First-principles data

C (Fd-3m), Mg on C's site next to a vacancy of C, in its lowest form at each charge | DD-r2SCAN (remark: the spin is unsure) | (2-/-) CTL above the VBM: 3.30 eV | linear pressure coefficient of ε(-1/-2) − E_VBM: 1 meV/GPa | pressure derivative of the (-1/-2) level depth below the conduction-band minimum: 4 meV/GPa
Ti2AlC (P63/mmc), vacancy-mediated migration of zirconium, substitutional on the Al site, paired with V_Al | RPBE on r2SCAN geometries (remark: not checked against measurements) | solute–vacancy binding energy (positive = attractive): 0.02 eV
amorphous InGaZnO_x (In/Ga/Zn molar ratio 2/3/1), Ga atom (bonded to 5 O at 1.82 to 2.23 Å), quenched, defect-free, sample ID 6 | r²SCAN (remark: such values missed their lab check; a learned potential made the glass) | ⁷¹Ga quadrupolar coupling constant C_Q: 16.9 MHz | EFG asymmetry parameter η: 0.56
Zn on Hf's site near the interface of amorphous HfO2 on amorphous In3GaZn2O8, 2.0 Å into the amorphous HfO2 from interface 1, at a site bonded to 8 O | HSE06 (remark: one site in one model) | net spin moment of the cell at charge -1: 1 Bohr magnetons | minimum bond length at the Zn atom (Zn–O bond), charge state -1: 1.946 Å | atomic charge of Zn in the intrinsic atomic orbital basis, charge state -1: 1.51 e | largest local magnetic moment by Hirshfeld analysis, on O, charge state -1: 0.74 Bohr magnetons
hydroxylated α-Al2O3(0001), with 15.3 bridging OH per nm², band of the O-H stretch of hydrogen-bonded OH bonded to two Al (one mode per cell) at the reacting site after the step O-H* + HfCl4 → O-HfCl3* + HCl, 1.4 nm² cell | rev-vdW-DF2 (remark: such values missed their lab check in r2SCAN+rVV10; the product may have lower forms) | harmonic normal-mode frequency: 3559 cm⁻¹
bulk HfF4 (C2/c), etch reaction HfF4(s) + 4 NH3(g) → Hf(NH2)4(g) + 4 HF(g) | HSE06-D3(BJ)//r2SCAN+rVV10 (remark: only r2SCAN+rVV10 has a lab check's verdict) | ΔE_rxn per atom removed (overall reaction): 7.11 eV
Al(CH3)3(ads) → Al(CH3)2(ads) + CH3(ads) on the Al-terminated (110) surface of Al3Ta at a N(CH3)2 precoverage of 3.6 nm⁻², cell cross-section 1.4 nm^2 | RPBE//rev-vdW-DF2 (remark: the saddle has no imaginary mode on a rigid slab; the layer rearranges into a higher form than its reference, and a lower one may exist; the barrier may be too low, as DFT didn't follow the whole path; the saddle is mainly another motion than the bond's breaking; it binds differently on the clean surface; the clean surface's value is doubtful) | coverage-induced shift of the transition-state energy from its clean-surface value, both relative to the gas phase: 1.80 eV
H3PO4 attack on Si(OH)3-OH in water with cleavage of the Si-O bond, microsolvated with 1 extra explicit H₂O, c(etchant) = 1 mol L⁻¹, associative mechanism, an alternative to the lowest path found | LC-ωPBE-D3(BJ)/SMD//B3LYP-D4 (remark: this method missed its lab check) | overall free-energy barrier ΔG‡ (25 °C, largest climb from the reactants or any earlier minimum): 56.6 kJ mol⁻¹
dimerized Si0.5Ge0.5(100)-(2×1) with all dimer atoms singly capped by hydrogen, etch step (*Ge)(*Si)(*SiH)GeF + HF(g) + H2O(g) → (*Ge)(*SiH)GeF2 + *SiH + H2O(g) (HF breaking the Ge-Si back bond, with H2O as the proton's relay), at the Ge initially bonded to F (1.77 Å), Si (2.40 Å), Si (2.47 Å) and Ge (2.44 Å), breaking its 2.40 Å bond, 1.22 nm² cell | r2SCAN+rVV10 (remark: one random arrangement of the alloy) | Ge-F distance at the transition state (a bond that the reaction forms): 1.83 Å | O-H distance at the transition state (a bond that the reaction forms): 1.01 Å | Si-H distance at the transition state (a bond that the reaction forms): 1.85 Å | fluorine–hydrogen separation in the transition state for the bond that breaks: 1.51 Å | oxygen–hydrogen separation in the transition state for the bond that breaks: 1.20 Å | germanium–silicon separation in the transition state for the bond that breaks: 3.11 Å
PtSSe (Se-Pt-S from the bottom) on SnS2 bilayer as its top layer slides from the AbC AcB into the AbC BaC stacking, site order bottom to top, uppercase = anion, coherently strained layers | LDA (remark: not checked against measurements) | unit cell length a: 3.607 Å | electrostatic potential step change (top − bottom, in vacuum): -278.5 mV | switchable 2D polarisation (half the magnitude of the change in vertical dipole per unit area): 1.233 pC/m | sliding barrier per cell (AbC AcB start): 28.57 meV per unit cell | sliding barrier normalized by interface area, out of AbC AcB stacking: 2.535 meV/Å^2 | sliding barrier per cell (AbC BaC start): 10.77 meV per unit cell
Au on Zr's site in amorphous ZrB2, mean over sites | PBEsol on r2SCAN geometries (remark: not checked against measurements; a learned potential made the glass; some hops end in hardly any well; only 2 sites gave a value; sites were chosen for an easy hop of the host's atom) | E_m (hop into adjacent Zr vacancy): 0.73 eV
sixfold-coordinated site on ScF3(100), ligand transfer F* + Al(CH3)3 → CH3* + AlF(CH3)2, which hands CH3 to a top Sc atom (originally bonded to 6 F), 1.62 nm^2 surface supercell | r2SCAN+rVV10 | r(C–Sc) for the newly formed bond, product: 2.17 Å
NbN (P-6m2), solute Au atoms, chemical potentials bounded by the elemental phases or spontaneous vacancy formation, competing compounds not considered | RPBE on r2SCAN geometries (remark: the same calculation in r2SCAN missed its lab check; this route is in doubt) | equilibrium activation energy for diffusion by the N vacancy mechanism, relative to its most stable site (Nb-rich limit): 7.05 eV | N-rich equilibrium activation enthalpy of diffusion via V_N, with its most stable site as the zero of energy: 12.78 eV
a bilayer of GaSe-type GaInS2 (S-Ga-In-S from the bottom) in AbbA BccB stacking, sites lettered from the bottom, anions in capitals | HSE06-D3(BJ) on r2SCAN+rVV10 geometries (remark: not checked against measurements) | Δφ (electrostatic potential in vacuum, above minus below): -831.4 mV
one Br atom on free-standing pristine monolayer 1H-WSe2 | transition-state theory on r2SCAN+rVV10 (remark: not checked against measurements; bonds of the sheet break open; new bonds form within the sheet; the atom probably desorbs more easily than it passes; rough, by a factor of ten or more; no tunnelling) | log10 of the jump frequency in s⁻¹ from the landing site over the through-membrane barrier at 25 °C: -120.8 | log10 of the prefactor for crossing the barrier through the sheet in s⁻¹, from where it lands, 25 °C: 11.3 | log10 of the jump frequency in s⁻¹ from the landing site over the through-membrane barrier at 400 °C: -47.2 | log10 of the prefactor for crossing the barrier through the sheet in s⁻¹, from where it lands, 400 °C: 11.4
HfO2/SiO2 on (001) Si0.5Ge0.5 coherently strained to silicon, Si dangling bond (backed by one Ge, one O and one Si) with added F (charge 0; 0.2 Å into the Si0.5Ge0.5 from the Si0.5Ge0.5/SiO2 interface at the channel's upper face; nearest its centre are F at 0.8 Å, Si at 0.8 Å and O at 2.1 Å) in a stack | PBEsol on HSE06 geometries (remark: atoms' shifts narrowly missed their lab check; one small model of the interface; the alloy is an ordered stand-in) | initial-state Si 2p XPS shift produced by the defect at a single atomic site 3.5 Å from its center: -0.06 eV | initial-state O 1s XPS shift produced by the defect at a single atomic site 3.6 Å from its center: -0.01 eV | initial-state Si 2p XPS shift produced by the defect at a single atomic site 3.6 Å from its center: -0.05 eV | initial-state Si 2p XPS shift produced by the defect at a single atomic site 3.7 Å from its center: 0.09 eV | initial-state O 1s XPS shift produced by the defect at a single atomic site 3.7 Å from its center: -0.01 eV | initial-state Si 2p XPS shift produced by the defect at a single atomic site 3.8 Å from its center: 0.03 eV
hydrogen interstitial defect in a-In-Ge-O, In/Ge = 5/1 | DD-PBE0 (remark: a learned potential made the glass; leaves out levels buried in the valence band) | standard deviation among sites of the filled Kohn-Sham level of hydrogen, charge state -1: 0.18 eV
α-cristobalite SiO2(101) with 4.9 NH2 per nm², surface O atom (bonded to 2 Si, and to Hf of the adsorbate; 1.4 Å below the adsorbate-free surface's top heavy atom) beside intact adsorbed HfCl4, coverage 0.61 per nm² | r2SCAN ΔSCF on r2SCAN+rVV10 geometries (remark: its lab check passed, but had no case like this; one of several forms of this termination; the surface is metastable, as it has a lower form) | BE(O 1s) relative to E_vac of the surface prior to adsorption (single-line experimental calibration): 537.10 eV | XPS chemical shift of O 1s from the substrate component: 0.75 eV | O 1s initial-state shift vs. the substrate line: 1.06 eV | final-state (screening) contribution to the O 1s binding energy shift from the substrate line: -0.31 eV
reaction Cu(hfac)* + H* → Cu* + Hhfac* on Al/Cu-terminated η2-CuAl(001) (axes b < c < a), Hhfac: hexafluoroacetylacetone (enol), hfac: hexafluoroacetylacetonate | RPBE//rev-vdW-DF2 (remark: the saddle is only one stage's, and another may be higher; DFT didn't follow the whole path) | reaction barrier referenced to the separately adsorbed reactants: 1.49 eV
hydrogen interstitial (H_i) in a-In-Ga-Zn-O with In:Ga:Zn = 1:3:2, averaged over sites, E_F = CBM, ½H2 reference | DD-PBE0 (remark: a learned potential made the glass; not checked against measurements) | E_form, charge state +1: 0.12 eV
ZnO (P63mc) with Lu on 1.39% of the Zn sites (5.9×10²⁰ cm⁻³), periodic array of neutral dopants, at the undoped r2SCAN lattice | r²SCAN (remark: the same calculation in HSE06 missed its lab check) | relative SOC correction to m_opt for the undoped host with rigid bands at the same electron concentration n: 0.0 %
Zn diffusion in bulk Cu | RPBE (remark: the same calculation in r2SCAN missed its lab check) | relative energy of substitutional Zn, referenced to the most stable Zn state there: 0.00 eV | substitutional zinc–copper vacancy pair energy relative to the most stable zinc state there: 0.95 eV
the reaction CH3CH(CH3)OH* → CH3CH(CH3)O* + H* on Mo(110) precovered with 8.0 Cl per nm², 1.12 nm² cell | RPBE//rev-vdW-DF2 | coverage-induced shift of the transition-state energy from its clean-surface value, both relative to the gas phase: 1.42 eV
reaction SiClN(C(CH3)(NCH3))(CH3)* → SiN(C(CH3)(NCH3))(CH3)* + Cl* on Sc/Si-terminated ScSi(010) (axes c < a < b) | harmonic transition-state theory on optB88-vdW//rev-vdW-DF2 (remark: the same calculation in rev-vdW-DF2 missed its lab check on barriers; no saddle was found on the path) | log10(k_f/s⁻¹) at 200 °C: 12.9 | log10(k_f/s⁻¹) at 300 °C: 13.0 | log10(k_f/s⁻¹) at 400 °C: 13.1 | log10(k_rev/s⁻¹) at 300 °C, per site at unit coverages: 3.0
amorphous indium-zinc oxide (1:5 In:Zn), O atom (bonded to 4 Zn; 2.93 Å from the defect) at an O vacancy holding one H (charge +1; as H on metal; the missing O was bonded to 2 In and 2 Zn; nearest metals Zn at 1.9 Å, In at 2.2 Å, In at 2.4 Å, Zn at 2.7 Å and Zn at 3.6 Å) | HSE06 on r2SCAN geometries (remark: such values missed their lab check; a learned potential made the glass) | C_Q(¹⁷O): 1.74 MHz
fluorinated anatase TiO2(001), with 4.7 terminal F per nm², recoil ejection of Ti from the surface, kick along the outward normal to the Ti atom, which has 5 Ti-O bonds to the surface and lies 1.67 Å below the highest atom, 1.28 nm² cell at 0 K, one trajectory after a recoil of 15.93 eV, the departing fragment being the kicked atoms with any ligands that hung on them, less any that have broken away | r2SCAN molecular dynamics | magnetic moment within the departing fragment's atomic spheres at 6.91 fs: 0.00 Bohr magnetons | magnetic moment within the departing fragment's atomic spheres at 14.71 fs: 0.00 Bohr magnetons | magnetic moment within the departing fragment's atomic spheres at 22.19 fs: 0.00 Bohr magnetons | magnetic moment within the departing fragment's atomic spheres at 33.7 fs: 0.00 Bohr magnetons | magnetic moment within the departing fragment's atomic spheres at 48.89 fs: 0.00 Bohr magnetons | magnetic moment within the departing fragment's atomic spheres at 65.46 fs: 0.00 Bohr magnetons
surface step H2O* + Cl* ⟶ HCl* + OH* on Ni2Al3(10-11) terminated by Al | harmonic transition-state theory on r2SCAN+rVV10//rev-vdW-DF2 (remark: the same calculation in rev-vdW-DF2 missed its lab check on barriers) | log10(k_rev/s⁻¹) at 300 °C, per site at unit coverages: 12.0
gaseous Mo(CO)2(PMe3), name: dicarbonyl(trimethylphosphine)molybdenum | binary-encounter-Bethe (BEB) theory on G0W0 levels//ωB97X-D3(BJ) (remark: not checked against measurements) | total electron-impact ionization cross section Q_ion(8 eV): 0.769 Å² | total electron-impact ionization cross section Q_ion(10 eV): 2.21 Å² | total electron-impact ionization cross section Q_ion(12 eV): 3.70 Å² | total electron-impact ionization cross section Q_ion(15 eV): 6.69 Å² | total electron-impact ionization cross section Q_ion(20 eV): 12.8 Å² | total electron-impact ionization cross section Q_ion(30 eV): 21.0 Å²
amorphous In-Ga-Zn oxide (In:Ga:Zn = 4:1:1), In atom (with a share of the trapped electrons; neighbours O at 2.14, 2.15, 2.19 and 2.23 Å; nearest metal In at 2.87 Å; 2.23 Å from the defect) at an O vacancy (charge 0; the missing O was bonded to 3 In and 1 Zn; nearest metals In at 1.9 Å, In at 2.2 Å, Zn at 2.5 Å, In at 2.6 Å and Ga at 3.2 Å) | r²SCAN (remark: a learned potential made the glass) | gain ΔN_s in sphere-integrated s-state occupation, referenced to the same atom in the defect-free system: 0.09
amorphous InGaZnO_x (In/Ga/Zn molar ratio 1/3/6), Zn atom (bonded to 4 O at 1.89 to 2.07 Å), quenched, defect-free, sample ID 7 | HSE06 on r2SCAN geometries (remark: such values missed their lab check; a learned potential made the glass) | ⁶⁷Zn NQCC (C_Q): 15.9 MHz
bulk LaCl3 (P63/m), etch reaction LaCl3(s) + Htfac(g) → LaCl2(tfac)(g) + HCl(g) (tfac = trifluoroacetylacetonate) | RPBE//r2SCAN+rVV10 (remark: only r2SCAN+rVV10 has a lab check's verdict) | ΔE_rxn per atom removed (overall reaction): 1.11 eV
reaction RuO(cymene)* → Ru(cymene)* + O* on Ru(10-11), cymene: p-cymene | harmonic transition-state theory on optB88-vdW//rev-vdW-DF2 (remark: the same calculation in rev-vdW-DF2 missed its lab check on barriers) | log10(k_rev/s⁻¹) at 300 °C, per site at unit coverages: 5.5